Calculated properties

formula & symmetry & system & method & remark & work function φ [eV] \\
\hline
Ir-Rh compound IrRh$_{8}$ & I4/mmm & (001) surface, slab thickness = 7.6 Å & LDA & - & 5.33 \\
Zr-Zn-Al compound Zr$_{2}$ZnAl & - & film, in (010) orientation,, around 8 Å in thickness, indices relative to the ordered structure's axes, outermost Al exchanged for Mg & optPBE-vdW & - & 3.51 \\
Zr$_{4}$GeC$_{2}$As & P-6m2 & (11-20) surface, slab thickness = 6.7 Å & GGA-PBEsol & - & 3.30 \\
Sr-Ca-Zn-Ga compound SrCa$_{2}$Zn$_{2}$Ga$_{2}$ & R-3m & (11-20) surface, slab thickness = 6.7 Å & GGA-PBEsol & - & 3.19 \\
IrSbAs & P2$_{1}$/c & (001) surface, slab thickness = 8.8 Å & HSEsol & - & 4.86 \\
Ti6RhNi5 & C2/m & (100) surface, 12.7 Å film & BEEF-vdW & - & 4.11 \\
SrSn$_{2}$Ge$_{2}$ (strontium tin germanide) & P-3m1 & (10-11) surface, slab thickness = 10.6 Å & r2SCAN+rVV10 & - & 4.00 \\
BaPdGe (barium palladium germanide) & P2$_{1}$3 & (001) surface, slab thickness = 13.5 Å & r²SCAN & - & 2.98 \\
Ti-Ta-W compound TiTaW$_{2}$ & F-43m & (110) surface, slab thickness = 11.2 Å & r2SCAN+SOC & - & 4.72 \\
Ti-Cu-Al compound TiCu$_{2}$Al$_{4}$ & R3m & (11-20) surface, slab thickness = 5.6 Å & r²SCAN & - & 4.04 \\
ScAlGe (scandium aluminum germanide) & I4/mmm & (001) surface, slab thickness = 13.7 Å & HSE & - & 3.41 \\
HfFe$_{4}$Ge$_{2}$ (hafnium iron germanide) & P4$_{2}$/mnm & (100) surface, slab thickness = 3.5 Å & GGA-PBEsol & - & 4.40 \\
Hf-Zr compound Hf$_{2}$Zr$_{7}$ & P-62m & (10-10) surface, slab thickness = 22.4 Å & WC & - & 3.58 \\
Pt-Cu-Al compound PtCuAl & - & film, in (110) orientation,, ~8 Å thick, outermost Cu replaced by Ni & HSE & - & 4.60 \\
Co-Pd-Ni compound Co$_{2}$PdNi$_{2}$ & I4/mmm & (110) surface, slab thickness = 7.2 Å & HSE & doubtful: the cells may be in different spin or electronic states, so their differences needn't come from the stated change & 4.53 \\
MgGa2Al2 & I4/mmm & (100) surface, 6.2 Å film & HISS & doubtful & 4.50 \\
Ta$_{4}$CN & C2/m & (010) surface, slab thickness = 9.3 Å & r2SCAN+D3(BJ) & - & 3.68 \\
Sc-Pd-Al compound Sc$_{2}$Pd$_{3}$Al & P-3m1 & (10-10) surface, slab thickness = 11.7 Å & HSEsol & - & 3.85 \\
MgHfAs$_{2}$ (magnesium hafnium arsenide) & R-3m & (11-20) surface, slab thickness = 9.5 Å & GGA-PBEsol & - & 4.52 \\
Ti-Al compound Ti$_{4}$Al$_{5}$ & I4/mmm & (110) surface, slab thickness = 18.3 Å & OFR2 & - & 4.35 \\
Nb-Pd compound NbPd$_{2}$ & Immm & (010) surface, slab thickness = 11.7 Å & r²SCAN & - & 4.33 \\
Zr3PtNi2Zn3 & P-62m & (10-10) surface, 18.0 Å film & MS-PBEl & - & 3.63 \\
Sc-Rh-Au compound ScRhAu$_{2}$ & I-4m2 & (100) surface, slab thickness = 8.1 Å & BLYP & - & 3.47 \\
Nb-Ru compound Nb$_{6}$Ru$_{7}$ & R-3m & (10-11) surface, slab thickness = 8.7 Å & GGA-PBEsol & - & 4.16 \\
MnNi3Ga2 & P-3m1 & (10-10) surface, 3.5 Å film & LDA & - & 4.65 \\
AlP$_{3}$ (aluminum phosphide) & - & film, in (10-11) orientation,, ~10 Å thick, outermost Al replaced by Ge & LDA & - & 4.61 \\
Ta-Ni-Al compound TaNiAl$_{2}$ & P4/mmm & (110) surface, slab thickness = 6.0 Å & vdW-DF-C09 & - & 4.34 \\
Mg-Pt-Ag compound Mg$_{6}$Pt$_{2}$Ag & P-3m1 & (10-10) surface, slab thickness = 11.9 Å & GGA-PBEsol & - & 3.76 \\
Sr-Sn-Bi compound Sr$_{2}$Sn$_{2}$Bi & Cmmm & (110) surface, slab thickness = 13.1 Å & r2SCAN+SOC & - & 3.13 \\
V11Ir & Immm & (001) surface, 6.2 Å film & vdW-DF-C09 & - & 4.46 \\
AuCu3-type Tl$_{3}$Y & Pm-3m & (111) surface, slab thickness = 5.4 Å & sX-LDA & - & 3.72 \\
Sr$_{2}$TeH$_{2}$ & I4/mmm & (100) surface, slab thickness = 10.3 Å & GGA-PBEsol & doubtful & 2.97 \\